- amorphous InGaZnO4 of low density (5.53 g/cm³), O atom (bonded to 2 In and 1 Zn; to 3 In and 1 Zn without the defect; 2.39 Å from the defect) at an O vacancy holding one H (charge -1; as H on metal; the missing O was bonded to 3 In and 1 Ga; nearest metals Ga at 2.0 Å, In at 2.2 Å, In at 2.3 Å, In at 2.7 Å and In at 3.0 Å): r²SCAN (remark: not checked against measurements; a learned potential made the glass; metals trap two of the electrons, and in HSE06 such forms are almost never as stable as charge +1; without the cell's charged background, about 0.2 eV higher per unit of positive charge; with the core hole its sign may differ) O 1s XPS binding energy shift (initial-state approximation) referenced to the mean of all O sites in the defect-free film -0.15 eV, change in the atom's initial-state O 1s binding energy on introducing the defect 0.07 eV